First-principles data

1. an isolated pair of neutral F and Fe atoms, lowest electronic state found: scalar-relativistic r2SCAN relative energy E_rel of the second-lowest vs. the lowest electronic configuration found at 0.6 Å 0.98 eV, relative energy E_rel of the second-lowest vs. the lowest electronic configuration found at 0.7 Å 0.94 eV, relative energy E_rel of the second-lowest vs. the lowest electronic configuration found at 0.8 Å 0.74 eV, relative energy E_rel of the second-lowest vs. the lowest electronic configuration found at 0.9 Å 0.49 eV, relative energy E_rel of the second-lowest vs. the lowest electronic configuration found at 1 Å 0.39 eV, relative energy E_rel of the second-lowest vs. the lowest electronic configuration found at 1.1 Å 0.50 eV
2. isolated neutral Al–Tl diatomic system, lowest-energy electronic solution found: scalar-relativistic r2SCAN relative energy E_rel of the second-lowest vs. the lowest electronic configuration found at 0.8 Å 0.64 eV, relative energy E_rel of the second-lowest vs. the lowest electronic configuration found at 0.9 Å 0.57 eV, relative energy E_rel of the second-lowest vs. the lowest electronic configuration found at 1 Å 0.25 eV, relative energy E_rel of the second-lowest vs. the lowest electronic configuration found at 1.1 Å 0.71 eV, relative energy E_rel of the second-lowest vs. the lowest electronic configuration found at 1.8 Å 0.99 eV, relative energy E_rel of the second-lowest vs. the lowest electronic configuration found at 2 Å 0.95 eV
3. isolated neutral Cu–Tc diatomic system, lowest-energy electronic solution found: scalar-relativistic r2SCAN relative energy E_rel of the second-lowest vs. the lowest electronic configuration found at 1.3 Å 0.09 eV, relative energy E_rel of the second-lowest vs. the lowest electronic configuration found at 1.4 Å 0.10 eV, relative energy E_rel of the second-lowest vs. the lowest electronic configuration found at 1.5 Å 0.06 eV, relative energy E_rel of the second-lowest vs. the lowest electronic configuration found at 1.6 Å 0.16 eV, relative energy E_rel of the second-lowest vs. the lowest electronic configuration found at 1.8 Å 0.18 eV, relative energy E_rel of the second-lowest vs. the lowest electronic configuration found at 2.2 Å 0.13 eV
4. an isolated pair of neutral Ne and Sb atoms, lowest electronic state found: scalar-relativistic r2SCAN relative energy E_rel of the second-lowest vs. the lowest electronic configuration found at 0.2 Å 0.19 eV, relative energy E_rel of the second-lowest vs. the lowest electronic configuration found at 0.25 Å 0.20 eV, relative energy E_rel of the second-lowest vs. the lowest electronic configuration found at 1.6 Å 0.89 eV, relative energy E_rel of the second-lowest vs. the lowest electronic configuration found at 1.8 Å 0.42 eV, relative energy E_rel of the second-lowest vs. the lowest electronic configuration found at 2 Å 0.15 eV, relative energy E_rel of the second-lowest vs. the lowest electronic configuration found at 2.2 Å 0.65 eV
5. isolated neutral B–Ir diatomic system, lowest-energy electronic solution found: scalar-relativistic r2SCAN relative energy E_rel of the second-lowest vs. the lowest electronic configuration found at 0.2 Å 0.02 eV, relative energy E_rel of the second-lowest vs. the lowest electronic configuration found at 0.25 Å 0.08 eV, relative energy E_rel of the second-lowest vs. the lowest electronic configuration found at 0.3 Å 0.33 eV, relative energy E_rel of the second-lowest vs. the lowest electronic configuration found at 0.35 Å 0.74 eV, relative energy E_rel of the second-lowest vs. the lowest electronic configuration found at 0.9 Å 0.42 eV, relative energy E_rel of the second-lowest vs. the lowest electronic configuration found at 1.2 Å 0.98 eV
6. isolated neutral As–Kr diatomic system, lowest-energy electronic solution found: scalar-relativistic r2SCAN relative energy E_rel of the second-lowest vs. the lowest electronic configuration found at 2.4 Å 0.01 eV, relative energy E_rel of the second-lowest vs. the lowest electronic configuration found at 2.6 Å 0.62 eV
7. an isolated pair of neutral Sr and Hf atoms, lowest electronic state found: scalar-relativistic r2SCAN relative energy E_rel of the second-lowest vs. the lowest electronic configuration found at 0.45 Å 0.69 eV, relative energy E_rel of the second-lowest vs. the lowest electronic configuration found at 0.5 Å 0.90 eV, relative energy E_rel of the second-lowest vs. the lowest electronic configuration found at 0.6 Å 0.91 eV, relative energy E_rel of the second-lowest vs. the lowest electronic configuration found at 0.7 Å 0.86 eV, relative energy E_rel of the second-lowest vs. the lowest electronic configuration found at 0.8 Å 0.81 eV, relative energy E_rel of the second-lowest vs. the lowest electronic configuration found at 0.9 Å 0.72 eV
8. isolated neutral O–Xe diatomic system, lowest-energy electronic solution found: scalar-relativistic r2SCAN relative energy E_rel of the second-lowest vs. the lowest electronic configuration found at 2.6 Å 0.68 eV, relative energy E_rel of the second-lowest vs. the lowest electronic configuration found at 2.8 Å 0.40 eV
9. an isolated pair of neutral La and Lu atoms, lowest electronic state found: scalar-relativistic r2SCAN relative energy E_rel of the second-lowest vs. the lowest electronic configuration found at 1.2 Å 0.05 eV, relative energy E_rel of the second-lowest vs. the lowest electronic configuration found at 1.3 Å 0.22 eV, relative energy E_rel of the second-lowest vs. the lowest electronic configuration found at 1.4 Å 0.52 eV, relative energy E_rel of the second-lowest vs. the lowest electronic configuration found at 1.5 Å 0.69 eV, relative energy E_rel of the second-lowest vs. the lowest electronic configuration found at 1.6 Å 0.66 eV, relative energy E_rel of the second-lowest vs. the lowest electronic configuration found at 1.8 Å 0.23 eV
10. an isolated pair of neutral Os and Au atoms, lowest electronic state found: scalar-relativistic r2SCAN relative energy E_rel of the second-lowest vs. the lowest electronic configuration found at 1.1 Å 0.89 eV, relative energy E_rel of the second-lowest vs. the lowest electronic configuration found at 1.2 Å 0.28 eV, relative energy E_rel of the second-lowest vs. the lowest electronic configuration found at 1.3 Å 0.16 eV, relative energy E_rel of the second-lowest vs. the lowest electronic configuration found at 1.4 Å 0.16 eV, relative energy E_rel of the second-lowest vs. the lowest electronic configuration found at 1.5 Å 0.08 eV, relative energy E_rel of the second-lowest vs. the lowest electronic configuration found at 1.6 Å 0.28 eV
11. isolated neutral Zr–Mo diatomic system, lowest-energy electronic solution found: scalar-relativistic r2SCAN relative energy E_rel of the second-lowest vs. the lowest electronic configuration found at 0.4 Å 0.23 eV, relative energy E_rel of the second-lowest vs. the lowest electronic configuration found at 0.45 Å 0.31 eV, relative energy E_rel of the second-lowest vs. the lowest electronic configuration found at 0.5 Å 0.35 eV, relative energy E_rel of the second-lowest vs. the lowest electronic configuration found at 1.5 Å 0.91 eV, relative energy E_rel of the second-lowest vs. the lowest electronic configuration found at 1.6 Å 0.31 eV, relative energy E_rel of the second-lowest vs. the lowest electronic configuration found at 1.8 Å 0.42 eV
12. isolated neutral S–K diatomic system, lowest-energy electronic solution found: scalar-relativistic r2SCAN relative energy E_rel of the second-lowest vs. the lowest electronic configuration found at 1.2 Å 0.99 eV, relative energy E_rel of the second-lowest vs. the lowest electronic configuration found at 2.2 Å 0.61 eV
13. an isolated pair of neutral Ni and Br atoms, lowest electronic state found: scalar-relativistic r2SCAN relative energy E_rel of the second-lowest vs. the lowest electronic configuration found at 1.5 Å 0.71 eV, relative energy E_rel of the second-lowest vs. the lowest electronic configuration found at 1.6 Å 0.43 eV, relative energy E_rel of the second-lowest vs. the lowest electronic configuration found at 1.8 Å 0.11 eV, relative energy E_rel of the second-lowest vs. the lowest electronic configuration found at 2 Å 0.02 eV
14. an isolated pair of neutral Pd and Sn atoms, lowest electronic state found: scalar-relativistic r2SCAN relative energy E_rel of the second-lowest vs. the lowest electronic configuration found at 1 Å 0.57 eV, relative energy E_rel of the second-lowest vs. the lowest electronic configuration found at 1.1 Å 0.39 eV, relative energy E_rel of the second-lowest vs. the lowest electronic configuration found at 1.3 Å 0.35 eV, relative energy E_rel of the second-lowest vs. the lowest electronic configuration found at 1.4 Å 0.23 eV, relative energy E_rel of the second-lowest vs. the lowest electronic configuration found at 1.5 Å 0.20 eV, relative energy E_rel of the second-lowest vs. the lowest electronic configuration found at 1.6 Å 0.13 eV
15. isolated neutral V–Pt diatomic system, lowest-energy electronic solution found: scalar-relativistic r2SCAN relative energy E_rel of the second-lowest vs. the lowest electronic configuration found at 0.35 Å 0.73 eV, relative energy E_rel of the second-lowest vs. the lowest electronic configuration found at 0.45 Å 0.28 eV, relative energy E_rel of the second-lowest vs. the lowest electronic configuration found at 0.5 Å 0.51 eV, relative energy E_rel of the second-lowest vs. the lowest electronic configuration found at 0.7 Å 0.62 eV, relative energy E_rel of the second-lowest vs. the lowest electronic configuration found at 0.9 Å 0.10 eV, relative energy E_rel of the second-lowest vs. the lowest electronic configuration found at 1 Å 0.10 eV
16. isolated neutral Mg–Fe diatomic system, lowest-energy electronic solution found: scalar-relativistic r2SCAN relative energy E_rel of the second-lowest vs. the lowest electronic configuration found at 1.8 Å 0.51 eV, relative energy E_rel of the second-lowest vs. the lowest electronic configuration found at 2 Å 0.34 eV, relative energy E_rel of the second-lowest vs. the lowest electronic configuration found at 2.2 Å 0.21 eV, relative energy E_rel of the second-lowest vs. the lowest electronic configuration found at 2.4 Å 0.11 eV
17. isolated neutral K–Sr diatomic system, lowest-energy electronic solution found: scalar-relativistic r2SCAN relative energy E_rel of the second-lowest vs. the lowest electronic configuration found at 0.9 Å 0.02 eV, relative energy E_rel of the second-lowest vs. the lowest electronic configuration found at 1 Å 0.36 eV, relative energy E_rel of the second-lowest vs. the lowest electronic configuration found at 1.1 Å 0.02 eV, relative energy E_rel of the second-lowest vs. the lowest electronic configuration found at 1.2 Å 0.11 eV, relative energy E_rel of the second-lowest vs. the lowest electronic configuration found at 1.3 Å 0.44 eV, relative energy E_rel of the second-lowest vs. the lowest electronic configuration found at 1.4 Å 0.22 eV
18. isolated neutral Se–Ag diatomic system, lowest-energy electronic solution found: scalar-relativistic r2SCAN relative energy E_rel of the second-lowest vs. the lowest electronic configuration found at 0.35 Å 0.21 eV, relative energy E_rel of the second-lowest vs. the lowest electronic configuration found at 0.45 Å 0.57 eV, relative energy E_rel of the second-lowest vs. the lowest electronic configuration found at 1 Å 0.98 eV, relative energy E_rel of the second-lowest vs. the lowest electronic configuration found at 1.1 Å 0.26 eV, relative energy E_rel of the second-lowest vs. the lowest electronic configuration found at 1.2 Å 0.24 eV, relative energy E_rel of the second-lowest vs. the lowest electronic configuration found at 1.3 Å 0.58 eV
19. isolated neutral Cu–Ir diatomic system, lowest-energy electronic solution found: scalar-relativistic r2SCAN relative energy E_rel of the second-lowest vs. the lowest electronic configuration found at 0.6 Å 0.79 eV, relative energy E_rel of the second-lowest vs. the lowest electronic configuration found at 0.7 Å 0.48 eV, relative energy E_rel of the second-lowest vs. the lowest electronic configuration found at 0.8 Å 0.38 eV, relative energy E_rel of the second-lowest vs. the lowest electronic configuration found at 0.9 Å 0.34 eV, relative energy E_rel of the second-lowest vs. the lowest electronic configuration found at 1 Å 0.37 eV, relative energy E_rel of the second-lowest vs. the lowest electronic configuration found at 1.1 Å 0.45 eV
20. isolated neutral I–Cs diatomic system, lowest-energy electronic solution found: scalar-relativistic r2SCAN relative energy E_rel of the second-lowest vs. the lowest electronic configuration found at 0.35 Å 0.42 eV, relative energy E_rel of the second-lowest vs. the lowest electronic configuration found at 0.6 Å 0.69 eV, relative energy E_rel of the second-lowest vs. the lowest electronic configuration found at 0.8 Å 0.05 eV, relative energy E_rel of the second-lowest vs. the lowest electronic configuration found at 0.9 Å 0.58 eV, relative energy E_rel of the second-lowest vs. the lowest electronic configuration found at 1 Å 0.45 eV, relative energy E_rel of the second-lowest vs. the lowest electronic configuration found at 1.1 Å 0.56 eV
21. isolated neutral Ti–Br diatomic system, lowest-energy electronic solution found: scalar-relativistic r2SCAN relative energy E_rel of the second-lowest vs. the lowest electronic configuration found at 1.2 Å 0.04 eV, relative energy E_rel of the second-lowest vs. the lowest electronic configuration found at 1.3 Å 0.09 eV, relative energy E_rel of the second-lowest vs. the lowest electronic configuration found at 1.4 Å 0.04 eV, relative energy E_rel of the second-lowest vs. the lowest electronic configuration found at 1.5 Å 0.03 eV, relative energy E_rel of the second-lowest vs. the lowest electronic configuration found at 1.6 Å 0.04 eV, relative energy E_rel of the second-lowest vs. the lowest electronic configuration found at 1.8 Å 0.08 eV
22. isolated neutral Tc–Pd diatomic system, lowest-energy electronic solution found: scalar-relativistic r2SCAN relative energy E_rel of the second-lowest vs. the lowest electronic configuration found at 1.3 Å 0.43 eV, relative energy E_rel of the second-lowest vs. the lowest electronic configuration found at 1.4 Å 0.43 eV, relative energy E_rel of the second-lowest vs. the lowest electronic configuration found at 1.5 Å 0.12 eV, relative energy E_rel of the second-lowest vs. the lowest electronic configuration found at 1.6 Å 0.15 eV, relative energy E_rel of the second-lowest vs. the lowest electronic configuration found at 1.8 Å 0.42 eV
23. isolated neutral Cl–La diatomic system, lowest-energy electronic solution found: scalar-relativistic r2SCAN relative energy E_rel of the second-lowest vs. the lowest electronic configuration found at 1.2 Å 0.36 eV, relative energy E_rel of the second-lowest vs. the lowest electronic configuration found at 1.3 Å 0.45 eV, relative energy E_rel of the second-lowest vs. the lowest electronic configuration found at 1.4 Å 0.15 eV, relative energy E_rel of the second-lowest vs. the lowest electronic configuration found at 1.5 Å 0.51 eV, relative energy E_rel of the second-lowest vs. the lowest electronic configuration found at 1.6 Å 0.16 eV, relative energy E_rel of the second-lowest vs. the lowest electronic configuration found at 2 Å 0.11 eV
24. isolated neutral Fe–I diatomic system, lowest-energy electronic solution found: scalar-relativistic r2SCAN relative energy E_rel of the second-lowest vs. the lowest electronic configuration found at 0.35 Å 0.34 eV, relative energy E_rel of the second-lowest vs. the lowest electronic configuration found at 0.5 Å 0.15 eV, relative energy E_rel of the second-lowest vs. the lowest electronic configuration found at 0.6 Å 0.25 eV, relative energy E_rel of the second-lowest vs. the lowest electronic configuration found at 1 Å 0.28 eV, relative energy E_rel of the second-lowest vs. the lowest electronic configuration found at 1.2 Å 0.27 eV, relative energy E_rel of the second-lowest vs. the lowest electronic configuration found at 1.3 Å 0.62 eV
25. an isolated pair of neutral O and Ru atoms, lowest electronic state found: scalar-relativistic r2SCAN relative energy E_rel of the second-lowest vs. the lowest electronic configuration found at 1.1 Å 0.79 eV, relative energy E_rel of the second-lowest vs. the lowest electronic configuration found at 1.2 Å 0.41 eV, relative energy E_rel of the second-lowest vs. the lowest electronic configuration found at 1.3 Å 0.03 eV, relative energy E_rel of the second-lowest vs. the lowest electronic configuration found at 1.4 Å 0.17 eV, relative energy E_rel of the second-lowest vs. the lowest electronic configuration found at 1.5 Å 0.36 eV
26. isolated neutral Rh–Re diatomic system, lowest-energy electronic solution found: scalar-relativistic r2SCAN relative energy E_rel of the second-lowest vs. the lowest electronic configuration found at 1 Å 0.26 eV, relative energy E_rel of the second-lowest vs. the lowest electronic configuration found at 1.1 Å 0.08 eV, relative energy E_rel of the second-lowest vs. the lowest electronic configuration found at 1.2 Å 0.25 eV, relative energy E_rel of the second-lowest vs. the lowest electronic configuration found at 1.3 Å 0.65 eV, relative energy E_rel of the second-lowest vs. the lowest electronic configuration found at 1.4 Å 0.17 eV, relative energy E_rel of the second-lowest vs. the lowest electronic configuration found at 1.5 Å 0.17 eV
27. isolated neutral Na–Ru diatomic system, lowest-energy electronic solution found: scalar-relativistic r2SCAN relative energy E_rel of the second-lowest vs. the lowest electronic configuration found at 1.1 Å 0.95 eV, relative energy E_rel of the second-lowest vs. the lowest electronic configuration found at 1.2 Å 0.03 eV, relative energy E_rel of the second-lowest vs. the lowest electronic configuration found at 1.3 Å 0.62 eV, relative energy E_rel of the second-lowest vs. the lowest electronic configuration found at 1.5 Å 0.89 eV, relative energy E_rel of the second-lowest vs. the lowest electronic configuration found at 1.6 Å 0.28 eV, relative energy E_rel of the second-lowest vs. the lowest electronic configuration found at 1.8 Å 0.29 eV
28. isolated neutral He–Hf diatomic system, lowest-energy electronic solution found: scalar-relativistic r2SCAN relative energy E_rel of the second-lowest vs. the lowest electronic configuration found at 0.4 Å 0.35 eV, relative energy E_rel of the second-lowest vs. the lowest electronic configuration found at 0.45 Å 0.09 eV, relative energy E_rel of the second-lowest vs. the lowest electronic configuration found at 0.5 Å 0.49 eV, relative energy E_rel of the second-lowest vs. the lowest electronic configuration found at 1 Å 0.93 eV, relative energy E_rel of the second-lowest vs. the lowest electronic configuration found at 1.1 Å 0.82 eV, relative energy E_rel of the second-lowest vs. the lowest electronic configuration found at 1.2 Å 0.72 eV
29. an isolated pair of neutral H and Hf atoms, lowest electronic state found: scalar-relativistic r2SCAN relative energy E_rel of the second-lowest vs. the lowest electronic configuration found at 0.07 Å 0.06 eV, relative energy E_rel of the second-lowest vs. the lowest electronic configuration found at 0.1 Å 0.11 eV, relative energy E_rel of the second-lowest vs. the lowest electronic configuration found at 0.125 Å 0.11 eV, relative energy E_rel of the second-lowest vs. the lowest electronic configuration found at 0.15 Å 0.01 eV, relative energy E_rel of the second-lowest vs. the lowest electronic configuration found at 0.25 Å 0.04 eV, relative energy E_rel of the second-lowest vs. the lowest electronic configuration found at 0.3 Å 0.10 eV
30. isolated neutral Ca–Zr diatomic system, lowest-energy electronic solution found: scalar-relativistic r2SCAN relative energy E_rel of the second-lowest vs. the lowest electronic configuration found at 2.2 Å 0.41 eV, relative energy E_rel of the second-lowest vs. the lowest electronic configuration found at 2.4 Å 0.39 eV, relative energy E_rel of the second-lowest vs. the lowest electronic configuration found at 2.6 Å 0.33 eV
31. an isolated pair of neutral Li and Te atoms, lowest electronic state found: scalar-relativistic r2SCAN relative energy E_rel of the second-lowest vs. the lowest electronic configuration found at 1.6 Å 0.82 eV, relative energy E_rel of the second-lowest vs. the lowest electronic configuration found at 1.8 Å 0.12 eV, relative energy E_rel of the second-lowest vs. the lowest electronic configuration found at 2 Å 0.31 eV
32. isolated neutral Lu–Tl diatomic system, lowest-energy electronic solution found: scalar-relativistic r2SCAN relative energy E_rel of the second-lowest vs. the lowest electronic configuration found at 1 Å 0.06 eV, relative energy E_rel of the second-lowest vs. the lowest electronic configuration found at 1.1 Å 0.07 eV, relative energy E_rel of the second-lowest vs. the lowest electronic configuration found at 1.2 Å 0.13 eV, relative energy E_rel of the second-lowest vs. the lowest electronic configuration found at 1.3 Å 0.21 eV, relative energy E_rel of the second-lowest vs. the lowest electronic configuration found at 1.4 Å 0.19 eV, relative energy E_rel of the second-lowest vs. the lowest electronic configuration found at 1.5 Å 0.04 eV